According to LC-ωPBE-D3(BJ)/SMD//B3LYP-D4, Si-O scission by HF<sub>2</sub>⁻(aq) in SiF<sub>3</sub>-OSn(OH)<sub>3</sub> (Sn silicate cluster) (explicit solvation by 3 further H2O, 1 mol dm⁻³ etchant, by an associative mechanism) (remark: this method missed its lab check; in ωB97M-V/SMD it lies below a neighboring minimum, so is no barrier from that side; includes the metal's uptake of water; the metal may hold too few waters; forms with a further bridge, which can be much lower, were left out) has a relative Gibbs energy of TS4 (2 H transfers, 25 °C, separated reactants taken as zero) of -65.4 kJ mol⁻¹.

At the PBE0-D3(BJ)/SMD//B3LYP-D4 level, hydrolytic Si–O cleavage facilitated by aqueous ethylenediamine in a Si(OSiH<sub>3</sub>)<sub>3</sub>-OH cluster representing SiO<sub>2</sub> (explicit solvation by 3 further H2O, 1 mol dm⁻³ etchant, by an associative mechanism) (remark: this method missed its lab check) shows a G(TS4) − G(separated reactants) for Si–O cleavage with H transfer at 25 °C of 50.6 kJ mol⁻¹ and a Gibbs free energy of the product complex relative to the separated reactants at 25 °C of -2.4 kJ mol⁻¹.